First-principles data

| crystal | method | calculated width of the largest electronic gap close to E$_F$ [eV] | calculated E$_{LUMO}$ − E$_{HOMO}$ [eV] |
|---|---|---|---|
| chalcopyrite BeSnAs$_2$ | r2SCAN meta-GGA | 0.992 | 0.992 |